Simulation summary

W3ReS8 (P-6m2) by PBE+D3(BJ) -> electronic density of states near the Fermi level (within about 0.4 eV) 0.249 states/eV per atom
Cs6CuZnCl10 (I-42m) by GGA-PBEsol (remark: doubtful) -> electronic density of states near the Fermi level (within about 0.4 eV) 0.265 states/eV per atom, spin polarization near E_F -58.68 %
Pd2TeSe (P-6m2), lattice fixed to that of Cu2TeSe by GGA-PBEsol -> electronic density of states near the Fermi level (within about 0.4 eV) 0.706 states/eV per atom
CuIn5O8 (F-43m), +1.5% uniaxial strain along [001] by r²SCAN -> electronic density of states near the Fermi level (within about 0.4 eV) 0.205 states/eV per atom, energy relative to the unstrained structure 0.861 meV/atom, axial stress under uniaxial loading (tensile positive) 1.503 GPa